Compound & Space group & System & experiment & Method & Remark & Result \\
\hline
HfNb & R-3m & in the TiNb lattice & - & DFT (LDA) & - & density of states within about 0.2 eV of the Fermi level 1.301 states/eV per atom; mean Fermi velocity 5.414 10⁵ m/s \\
HoVGe & Pnma & - & - & DFT-PBE & - & lattice constant a 7.144 Å; lattice constant b 3.866 Å; lattice constant c 8.502 Å \\
SrSnF$_{4}$ & R-3m & - & - & SevenNet-l3i5 (machine-learned potential) & - & formation energy -3.1 eV per atom \\
potassium iodide & Pm-3m & - & KI (rock salt, Fm-3m): Poisson's ratio = 0.288 (single crystal, 298 K, Hill average of single-crystal constants, ultrasonic pulse) & DFT-PBE & - & elastic constant C44 2.37 GPa; Poisson's ratio (Hill average) 0.314 \\
BaPbHf$_{2}$O$_{6}$ & Pmm2 & - & - & DFT-PBEsol & doubtful & volume 14 Å³ per atom \\
SrCaZrTiO$_{6}$ & P4/n & - & - & MACE-MPA-0 (machine-learned potential) & - & volume 13 Å³ per atom \\
HfSi$_{2}$O$_{6}$ & C2 & - & - & B3LYP & - & calculated band gap 7.1 eV \\
TiSi$_{2}$O$_{6}$ & C2 & - & - & DFT-PBEsol & doubtful & electron effective mass 5.70 electron masses \\